Calculated properties

At the r²SCAN+rVV10 level, the etch step (*Ge)GeF3 + HF(g) → *GeH + GeF4(g) (HF breaking the last Ge-Ge back bond) on (111) surface of germanium with every outermost atom terminated by a single hydrogen atom (1.25 nm² cell) (remark: not checked against measurements) shows a ΔE_ads prior to reaction (< 0 when bound) of -0.40 eV, an energy of the separated products relative to the separated reactants of 0.52 eV, a ΔE (separated reactants → adsorbed products) of 0.32 eV and a desorption energy E_des of the volatile product of 0.20 eV.
At the rev-vdW-DF2//r²SCAN+rVV10 level, the etch step (*Si)2(*SiH)Si• + HBr(g) → (*Si)2(*SiH)SiBr + H(g) (the dangling bond taking Br from HBr) on (2×1) Si(100) with one hydrogen atom chemisorbed on each atom of the surface dimers (1.18 nm² cell) (remark: not checked against measurements) shows a ΔE_ads prior to reaction (< 0 when bound) of -0.36 eV, an energy of the separated products relative to the separated reactants of 0.32 eV, a ΔE (separated reactants → adsorbed products) of 0.27 eV and a desorption energy E_des of the volatile product of 0.04 eV.
According to r²SCAN+rVV10, the reaction O-H* + InMe2(dmp) → O-InMe(dmp)* + CH4 (first ligand exchange; dmp = 3-dimethylaminopropyl) on amorphous InGaZnO4 with 6.9 OH per nm² (1.16 nm² cell) (remark: not checked against measurements; a bond of the adsorbed molecule has already changed; includes a rearrangement of the surface; one patch of a glass that a learned potential made) has a ΔE_ads of the pre-reaction complex (negative when bound) of -1.25 eV.
At the HSE06-D3(BJ)//r²SCAN+rVV10 with a CCSD(T) cluster correction level, the etch step (*Si)3CH + HF(g) → (*Si)3CF + H2(g) (HF replacing H) on 4H-SiC(000-1) slab whose top-layer C atoms are each capped with a single H (0.98 nm² cell) (remark: not checked against measurements; on the hexagonally stacked one of this polytype's two terraces) shows a ΔE_ads prior to reaction (< 0 when bound) of -0.17 eV, an energy of the separated products relative to the separated reactants of 1.57 eV, a ΔE (separated reactants → adsorbed products) of 1.50 eV and a desorption energy E_des of the volatile product of 0.07 eV.
According to r²SCAN+rVV10, the ligand transfer F* + SnCl4 → Cl* + SnFCl3, which hands Cl to a top In atom (originally bonded to 3 O and 3 F) on fluorinated bixbyite In2O3(111), F areal density 3.4 × 10¹⁴ cm⁻² (1.78 nm² cell) (remark: not checked against measurements; the reagent may bind far more strongly at the surface's O) has a ΔE_ads before reaction (negative if bound) of -2.06 eV.
At the ωB97M-V//r²SCAN+rVV10 level, the reaction O-H* + Cu(dmap)2 → O-Cu(dmap)* + Hdmap (first ligand exchange; dmap = 1-dimethylamino-2-propoxo) on (0001)-oriented α-Al2O3 with a hydroxylated surface, 15.3 bridge-bonded OH per nm² (1.37 nm² cell) (remark: not checked against measurements) shows an adsorption energy of the reactant before it reacts (negative values mean binding) of -1.83 eV, an overall reaction energy, from separated reactants to separated products of 0.06 eV, an overall reaction energy at the best site found, separated reactants to separated products of -0.35 eV, a ΔE_rxn from the separated reactants to the adsorbed products, prior to desorption of -0.83 eV and a desorption energy of the gas-phase product of 0.89 eV.
According to r²SCAN+rVV10, the etch step (*O)3Si(NH2) + HF(g) → (*O)2SiF(NH2) + *OH (HF breaking the Si-O back bond, with a neighbouring group of the surface as the proton's relay) on α-cristobalite SiO2(101) with 4.9 NH2 per nm² (1.63 nm² cell) (remark: not checked against measurements; the surface is metastable, as it has a lower form) has a ΔE_ads prior to reaction (< 0 when bound) of -0.75 eV, a product energy minus the sum of the isolated reactant energies of -0.32 eV and an E(product) − E(separated reactants) at the best site found of -0.58 eV.
At the RPBE//r²SCAN+rVV10 level, the etch step *Zr + *OH + HBr(g) → *Zr-Br + H2O(g) (HBr turning OH into H2O; once the site has reacted with 1 HBr) on pristine monoclinic ZrO2(001) (1.07 nm² cell) (remark: not checked against measurements; the surface is metastable, as it has a lower form) shows a ΔE_ads prior to reaction (< 0 when bound) of 0.12 eV.
At the rev-vdW-DF2//r²SCAN+rVV10 level, the reaction Ti(NMe2)4 → Ti(NMe2)3* + NMe2* (dissociative adsorption) on Cu(100) surface, no adsorbates or surface termination groups (1.01 nm² cell) (remark: not checked against measurements) shows an adsorption energy of the reactant before it reacts (negative values mean binding) of -1.16 eV, a reaction energy with the separated reactants as the zero of energy, to the product of -0.70 eV and an E(product, best site found) − E(separated reactants) of -1.29 eV.
At the RPBE//r²SCAN+rVV10 level, the reaction O-Ti(C5Me5)(OMe)2* + H2O → O-Ti(C5Me5)(OH)(OMe)* + MeOH (co-reactant's ligand exchange; following O-H* + Ti(C5Me5)(OMe)3 → O-Ti(C5Me5)(OMe)2* + MeOH; the grafted Ti is bonded to one O of the surface) on hydroxylated anatase-phase TiO2 (001), terminal OH site density 4.7 per nm² (1.28 nm² cell) (remark: not checked against measurements) shows an adsorption energy of the reactant before it reacts (negative values mean binding) of -0.12 eV, an overall reaction energy, from separated reactants to separated products of -0.01 eV, a ΔE_rxn from the separated reactants to the adsorbed products, prior to desorption of 0.72 eV and a desorption energy of the gas-phase product of -0.74 eV.
At the r²SCAN+rVV10 level, the reaction AsH3(g) + CH3* → AsH2* + CH4(g) (exchange with a surface group; the molecule's H atom bonds to the surface group's C atom, and the rest of the molecule stays on the surface) at a surface In atom at the trench's edge on otherwise clean InAs(001)-β2(2×4) surface (a neighbouring As bears H, 2.96 nm² cell) (remark: not checked against measurements) shows an adsorption energy of the reactant before it reacts (negative values mean binding) of -0.60 eV, an overall reaction energy, from separated reactants to separated products of -0.74 eV, an overall reaction energy at the best site found, separated reactants to separated products of -1.17 eV, a ΔE_rxn from the separated reactants to the adsorbed products, prior to desorption of -0.97 eV and a desorption energy of the gas-phase product of 0.23 eV.
At the ωB97M-V//r²SCAN+rVV10 level, the ligand transfer F* + AlH(CH3)2 → H* + AlF(CH3)2, which hands H to a top Al atom (originally bonded to 6 F) on α-AlF3(01-12) at its sixfold site (1.92 nm² cell) (remark: not checked against measurements) shows a ΔE_ads before reaction (negative if bound) of -2.45 eV, a net reaction energy including product desorption, relative to the separated reactants of -0.01 eV, a ΔE_rxn (separated reactants → adsorbed products, before desorption) of -2.82 eV and a desorption energy of the volatile product of 2.81 eV.
According to RPBE//r²SCAN+rVV10, the reaction ZnEt2 → ZnEt* + Et* (dissociative adsorption) on bare GaAs(110) surface (1.35 nm² cell) (remark: not checked against measurements) has an adsorption energy of the reactant before it reacts (negative values mean binding) of 0.56 eV and a reaction energy with the separated reactants as the zero of energy, to the product of -0.34 eV.
According to rev-vdW-DF2//r²SCAN+rVV10, the reaction SiH4(g) → SiH3* + H* (dissociative adsorption) at the two atoms of one dimer (bare Ge and bare Ge) on clean Si(001)-2×1, with its top three layers of Ge (2.36 nm² cell) (remark: not checked against measurements) has an adsorption energy of the reactant before it reacts (negative values mean binding) of -0.33 eV and a reaction energy with the separated reactants as the zero of energy, to the product of -1.11 eV.
At the r²SCAN+rVV10 level, the ligand transfer F* + SiCl4 → Cl* + SiFCl3, which hands Cl to a top Hf atom (originally bonded to 6 F; already with 2 Cl in place of as many F) on HfF4 (100) (1.52 nm² cell) (remark: not checked against measurements) shows a ΔE_ads before reaction (negative if bound) of -0.38 eV.
At the HSE06-D3(BJ)//r²SCAN+rVV10 level, the ligand transfer F* + SiI(CH3)3 → I* + SiF(CH3)3, which hands I to a top Li atom (originally bonded to 5 F) on LiF (100) (1.18 nm² cell) (remark: not checked against measurements) shows a ΔE_ads before reaction (negative if bound) of -0.65 eV, a ΔE_rxn (separated reactants → adsorbed products, before desorption) of -0.28 eV and an overall reaction energy for the lowest-energy surface structure found, separated reactants to separated products of -0.26 eV.
According to r²SCAN+rVV10, the reaction O-H* + SnCl2 → O-SnCl* + HCl (first ligand exchange) on hydroxylated (110) face of rutile SnO2 with 4.7 terminal OH and 4.7 bridging OH per nm² (1.29 nm² cell) (remark: not checked against measurements; other bonds change too; sensitive to the slab's thickness) has an adsorption energy of the reactant before it reacts (negative values mean binding) of -1.42 eV.
According to r²SCAN+rVV10, the etch step (*N)2(*NH)SiF + HF(g) → (*N)2SiF2···*NH2 (HF adding across the Si-N back bond (to *NH), with a neighbouring group of the surface as the proton's relay) on β-Si3N4(0001) with a mixed termination of 6.0 OH nm⁻² and 6.0 NH nm⁻² (1.50 nm² cell) (remark: not checked against measurements; the surface is metastable, as it has a lower form) has a ΔE_ads prior to reaction (< 0 when bound) of -0.63 eV.
According to RPBE//r²SCAN+rVV10, the ligand transfer F* + PCl3 → Cl* + PFCl2, which hands Cl to a top Zn atom (originally bonded to 4 F and 1 O) on fluorinated (10-10) facet of wurtzite-phase ZnO carrying 11.9 F per square nanometre (1.34 nm² cell) (remark: not checked against measurements; the surface is metastable, as it has a lower form) has a ΔE_ads before reaction (negative if bound) of 0.61 eV, a ΔE_rxn (separated reactants → adsorbed products, before desorption) of 1.06 eV and an overall reaction energy for the lowest-energy surface structure found, separated reactants to separated products of -0.60 eV.
At the HSE06-D3(BJ)//r²SCAN+rVV10 level, the reaction CH3(g) + H* → CH4(g) (abstraction by a radical) at a surface N atom on H-covered InN(000-1) (H on three top atoms in four, 1.30 nm² cell) (remark: not checked against measurements) shows an adsorption energy of the reactant before it reacts (negative values mean binding) of -0.26 eV, an overall reaction energy, from separated reactants to separated products of 0.04 eV, a ΔE_rxn from the separated reactants to the adsorbed products, prior to desorption of -0.18 eV and a desorption energy of the gas-phase product of 0.22 eV.
According to HSE06-D3(BJ)//r²SCAN+rVV10, the reaction O-Y(MeCp)2* + H2O → O-Y(MeCp)(OH)* + MeCpH (co-reactant's ligand exchange; following O-H* + Y(MeCp)3 → O-Y(MeCp)2* + MeCpH; the grafted Y is bonded to one O and one OH of the surface) on hydroxylated bixbyite Y2O3(111) with 3.1 bridging OH/nm² (1.94 nm² cell) (remark: not checked against measurements) has an adsorption energy of the reactant before it reacts (negative values mean binding) of -1.02 eV, an overall reaction energy, from separated reactants to separated products of 0.44 eV, an overall reaction energy at the best site found, separated reactants to separated products of -0.33 eV, a ΔE_rxn from the separated reactants to the adsorbed products, prior to desorption of -0.22 eV and a desorption energy of the gas-phase product of 0.65 eV.
According to r²SCAN+rVV10, the etch step SF6(g) → F (on 1 W) + SF5 (on 1 O) (SF6 breaking its S-F bond) on bare m-WO3(001) surface (1.08 nm² cell) (remark: not checked against measurements) has a ΔE_ads before reaction (negative if bound) of -0.48 eV, a reaction energy with the separated reactants as the zero of energy of -0.39 eV and a reaction energy ΔE for the same dissociation step (most stable product found relative to the isolated reactants, possibly bonded differently than in the equation) of -0.56 eV.
At the HSE06-D3(BJ)//r²SCAN+rVV10 level, the ligand transfer F* + AlCl(CH3)2 → Cl* + AlF(CH3)2, which hands Cl to a top La atom (originally bonded to 9 F; already with 2 Cl in place of as many F) on LaF3(0001) (1.33 nm² cell) (remark: not checked against measurements) shows a ΔE_ads before reaction (negative if bound) of -1.97 eV, a net reaction energy including product desorption, relative to the separated reactants of -0.41 eV, a ΔE_rxn (separated reactants → adsorbed products, before desorption) of -2.42 eV and a desorption energy of the volatile product of 2.01 eV.
According to RPBE//r²SCAN+rVV10, the ligand transfer F* + AlCl(CH3)2 → Cl* + AlF(CH3)2, which hands Cl to a top Pb atom (originally bonded to 7 F) on β-PbF2 (111) surface (1.35 nm² cell) (remark: not checked against measurements) has a ΔE_ads before reaction (negative if bound) of -0.12 eV.
At the HSE06-D3(BJ)//r²SCAN+rVV10 with a CCSD(T) cluster correction level, the etch step (*C)3CH + CH3(g) → (*C)3C• + CH4(g) (CH3• taking H) on diamond(111), with one H on each top C atom (0.88 nm² cell) (remark: not checked against measurements) shows a ΔE_ads prior to reaction (< 0 when bound) of -0.11 eV, an energy of the separated products relative to the separated reactants of -0.16 eV, a ΔE (separated reactants → adsorbed products) of -0.31 eV and a desorption energy E_des of the volatile product of 0.14 eV.